W₃GeSi₅ (space group No. 42), As at the Si position (next to 1 Ge, 4 Si and 5 W), 1 in 15 by DFT (PBEsol) -> substitutional energy 1.2 eV
ZrPd₂Cu (space group No. 59) by DFT (r2SCAN) -> lattice parameter a 4.592 Å, unit-cell edge length b 5.568 Å, lattice parameter c 4.861 Å, density 9.821 g/cc, ⟨dNN⟩ 2.728 Å, separation of the closest pair of atoms 2.727 Å
Y₂BiTe (space group No. 166), I at the Te position, 1 in 7 by DFT (r2SCAN) -> electronic density of states near the Fermi level (within about 0.4 eV) 0.451 states/eV per atom
Ca₂SnO₄ (space group No. 55), vanadium at the Ca position, 1 in 8 by DFT (LDA) -> net spin magnetisation per cell 2.938 μ_B, maximum local spin moment 2.759 μ_B
BiSAt (space group No. 11), Te at the At position, 1 in 8 by mBEEF -> net spin magnetisation per cell 0.997 μ_B, maximum local spin moment 0.247 μ_B
Mg₅Y₃ (space group No. 65), neutral Mg vacancy (site 1 of 3), 32-atom cell by DFT (PBEsol) -> electronic density of states near the Fermi level (within about 0.4 eV) 0.911 states/eV per atom
hexagonal LaH₃O₃(0001) slab, 9.5 Å film by HISS -> calculated band gap 6.2 eV
CaPb₄S₅ (space group No. 87), neutral S vacancy (next to 1 Ca and 5 Pb), 30-atom cell, from the pure elements by r²SCAN+rVV10 -> defect formation energy 3.0 eV
ordered TaSe₀.₇₅S₁.₂₅ (space group No. 8) by rVV10 -> density 7.297 g/cc, ⟨dNN⟩ 2.528 Å, lattice parameter a 24.91 Å, unit-cell edge length b 3.450 Å, lattice parameter c 5.968 Å, conventional-cell β 95.78 °
Sc5CuS8 (space group F-43m) by hybrid DFT (HSE06) -> harmonic average of the effective mass of holes over crystal directions 0.919 m0
PtNi₃Si₄(0 1 0) slab (space group No. 11), 3.4 Å film by r²SCAN+rVV10 -> E_vac − EF 5.0 eV
stannite Cu₂HgGeS₄, Te at the Cu position, 1 in 10 by DFT (r2SCAN) (remark: doubtful: the cells may differ in a second way, such as a distortion that only some of them made, so their differences needn't come from the stated change) -> average of the 4 shortest interatomic distances from the doping site 2.717 Å